First-principles data

1. In5N2P2Sb (I-4m2): r²SCAN DOS within ~0.4 eV of E<sub>F</sub> 0.187 states/eV per atom
2. IrB<sub>3</sub> (P-6m2), (11-20) surface, 5.8 Å film: HSE06 (remark: doubtful: it includes the strain energy of another functional's geometry) E<sub>surf</sub> 2.0 J/m2
3. Ta3W2Ru (P4/mmm), (110) surface, 6.8 Å film: vdW-DF2 DOS within ~0.2 eV of E<sub>F</sub> 1.118 states/eV per atom
4. Mg<sub>3</sub>TiTa<sub>3</sub>N<sub>8</sub> (R-3m), neutral vacancy on the N sublattice (V<sub>N</sub>) (6-fold site), 30-atom cell: PBEsol DOS within ~0.4 eV of E<sub>F</sub> 0.200 states/eV per atom
5. Cd4SeS3 (Amm2): PBEsol E<sub>form</sub> -0.6 eV atom⁻¹
6. NbRuCoAl (P4mm), neutral antisite Al on the Nb sublattice (Al<sub>Nb</sub>) (next to 1 Al, 8 Co and 5 Nb), 48-atom cell: r²SCAN (remark: not the ground state) DOS within ~0.4 eV of E<sub>F</sub> 0.453 states/eV per atom, electron spin polarization in an energy window around E<sub>F</sub> 38.23 %, total spin moment m<sub>s</sub> of the cell 13.1 Bohr magnetons, largest local magnetic moment (spin contribution) 1.642 Bohr magnetons
7. wurtzite-derived Zn<sub>2</sub>PN<sub>3</sub>, Se substituting for P (Se<sub>P</sub>), 1 in 6: PBEsol substitutional energy 5.8 eV
8. Ag<sub>2</sub>TcBr<sub>6</sub> (R-3), sheet, 1 layer: HSE06 (remark: doubtful: the cells may be in different spin or electronic states, so their differences needn't come from the stated change) DOS within ~0.2 eV of E<sub>F</sub> 0.779 states/eV per atom
9. MgZn<sub>3</sub>S<sub>2</sub>Te<sub>2</sub> (Pmm2): r²SCAN V/N 25 A^3/atom
10. Hf2ZrTaFe8 (P3m1): SevenNet-0 (machine-learned potential) E<sub>form</sub> -0.3 eV atom⁻¹
11. Lu<sub>2</sub>S<sub>2</sub>Te (Immm): HSE06 calculated E<sub>g</sub> 2.5 eV
12. CuCd<sub>2</sub>GaS<sub>4</sub> (Cm), (010) surface, 5.8 Å film: HSE06 calculated E<sub>g</sub> 2.0 eV
13. Fe<sub>6</sub>Co<sub>4</sub>PtNi (P4mm), Ir substituting for Co (Ir<sub>Co</sub>) (site 1 of 4), 25% Ir: r²SCAN DOS within ~0.4 eV of E<sub>F</sub> 0.638 states/eV per atom, electron spin polarization in an energy window around E<sub>F</sub> -58.39 %, total spin moment m<sub>s</sub> of the cell 26.27 Bohr magnetons, largest local magnetic moment (spin contribution) 3.292 Bohr magnetons
14. Rh<sub>4</sub>PtAl<sub>5</sub> (P4/mmm), (110) surface, 8.3 Å film: WC DOS within ~0.2 eV of E<sub>F</sub> 0.461 states/eV per atom
15. Cd<sub>2</sub>Hg<sub>2</sub>SSe<sub>3</sub> (P3m1): PBEsol E<sub>form</sub> -0.4 eV atom⁻¹
16. Fe<sub>4</sub>Co<sub>3</sub>Ni<sub>3</sub> (Pm), neutral vacancy on the Ni sublattice (V<sub>Ni</sub>) (next to 4 Co, 6 Fe and 2 Ni), 40-atom cell, from the pure elements: MS-PBEl (remark: doubtful: it includes the strain energy of another functional's geometry) formation enthalpy 1.1 eV